Simulation summary

| Compound | Symmetry | System | experimental value | Method | Remark | Result |
|---|---|---|---|---|---|---|
| Ga₄Fe₂Sc | I4/mmm, No. 139 | P = 8 GPa | - | LDA | - | calculated band gap 0.00 eV |
| Co₅Zr | F4̄3m, No. 216 | -1.2% uniaxial deformation along [111] | - | r2SCAN | - | N(E) within ~0.2 eV of EF 1.100 states/eV per atom; degree of spin polarisation around EF -62.74 %; maximum spin magnetic moment on a single atom 1.885 μB; atomic orbital magnetic moment (most magnetic element) 0.084 μB; ΔE vs. the undeformed cell 1.335 meV per atom; axial stress under uniaxial loading (tensile positive) -2.797 GPa |
| Kr | Fm3̄m, No. 225 | P = 2 GPa | Kr (solid, Fm-3m) at ambient pressure: refractive index 1.346 (at 546.1 nm, solid at the triple point) | rVV10 | - | photon energy at which the absorption coefficient reaches 10 μm⁻¹ 7.738 eV; reflectance at 589 nm 5.794 %; n at 589 nm 1.634; optical extinction coefficient at a wavelength of 589 nm 0.000; n at 193 nm 1.850; optical extinction coefficient at a wavelength of 193 nm 0.000 |
| W2Mo2NbCrC6 | Cm | - | - | LAK | - | N(E) within ~0.4 eV of EF 0.326 states/eV per atom |
| RuTa₂ | C2/m, No. 12 | -2.4% uniaxial deformation along [100] | - | PBEsol | - | calculated band gap 0.00 eV |
| Pb₃MnO₈ | R3̄m, No. 166 | - | - | r2SCAN+rVV10 | - | ΔEf -1.12 eV per atom |
| Ta5Pt | C2/m | - | - | HSE06 | - | volume 17.4 Å³ per atom |
| SnIn₅Sb₂AsTe | P1, No. 1 | - | - | BEEF-vdW | - | ΔEf -0.14 eV per atom |
| Co₂KS₂ | I4/mmm, No. 139 | - | - | WC | doubtful: it includes the strain energy of another functional's geometry | ΔEf -0.58 eV per atom |
| CaCoGe | Pnma | at 6 GPa | - | LDA | doubtful: it includes the strain energy of another functional's geometry | enthalpy relative to the P4/nmm phase 24.24 meV per atom |
| HfPbCs₂Se₄ | P2/m, No. 10 | - | - | SCAN+rVV10 | - | ΔEf -1.25 eV per atom |
| Al₂FeSc₆ | P6̄2m, No. 189 | - | - | SOGGA | - | ΔEf -0.23 eV per atom |